We ran r²SCAN on the (001) surface of Sc3AsTe3 in P21/m and found that its work function is 5.05 eV.

When the hexagonal MnNi3Ge2(10-14) surface in P63/mmc is calculated with r²SCAN, the surface energy is 1.33 J/m².

When Al31Si in Pm-3m is calculated with r²SCAN, the theoretical band gap is 0.00 eV.

We ran r2SCAN+DMFT on the frontier bands at 600 K, paramagnetic on Ruddlesden-Popper Sr3Mo2O7 in I4/mmm (bands: r2scan, kelvin: 600) and found that its paramagnet's gap by DMFT on the frontier bands is 0.0 eV.

When orthorhombic TaRu2 in Pnma is calculated with r²SCAN, the formation energy is -0.32 eV per atom.

We ran r²SCAN on calcium dissolved at low concentration in monoclinic HfTiC in C2/m and found that its heat of solution of Ca is 2.09 eV, its heat of solution of Ca at saturation is 2.09 eV and its change of volume by one atom of Ca is 8.2 Å³.

When interstitial nitrogen (N(i)) in orthorhombic AgGaTeSe in I212121 is calculated with the study of a defect (r2SCAN+rVV10, against HSE06's band edges, with one trapped carrier's self-interaction removed), the defect's formation energy in mid-gap, under the growth that favours it is 3.24 eV and the interstitial's formation energy in mid-gap, from its element is 2.21 eV.

We ran r²SCAN on monoclinic KBiW2O8 in C2/c and found that its shear modulus is 34 GPa and its Young's modulus is 90 GPa.